[r²SCAN+U] nickel manganese oxide (Ni11Mn2O13) [P-1]: enthalpy of formation = -1.34 eV/atom
[r²SCAN+rVV10] CsCd2F5·2H2O [Immm]: enthalpy of formation = -1.97 eV/atom
[DFT (r2SCAN)] ScNi4Ge [Cmmm]: enthalpy of formation = -0.45 eV/atom
[DFT (r2SCAN)] titanium tantalum carbide (Ti8Ta3C11) [I4/mmm]: enthalpy of formation = -0.94 eV/atom
[r²SCAN+rVV10] Cs3Ga2AsSe3 [Pnma]: enthalpy of formation = -1.06 eV/atom
[DFT (r2SCAN)] Ga7AlO12 [P-1]: enthalpy of formation = -2.24 eV/atom
[r²SCAN+rVV10] Cu2CdSiS4 [I-42m]: enthalpy of formation = -0.64 eV/atom
[DFT (r2SCAN)] Na2SiS3 [Cmc21]: enthalpy of formation = -1.16 eV/atom